First-principles data

Q: What does PBE0-D3(BJ) give for the gas-phase reaction Si(CH3)3(OH) → Si(CH2)(CH3)2 + H2O?
A: The magnitude of the transition state's imaginary frequency is 321 cm-1, the C-H distance in the transition state (breaking bond) is 1.893 Å, the Si-O distance in the transition state (breaking bond) is 1.994 Å and the O-H distance in the transition state (forming bond) is 1.045 Å.